crystal	space group	method	VRH Poisson's ratio	polycrystalline longitudinal sound velocity [km s⁻¹]	polycrystalline shear wave velocity [km s⁻¹]	Debye temperature (elastic) [K]
cubic perovskite cesium cadmium tribromide	Pm-3m	LDA	0.300	3.296	1.762	184.7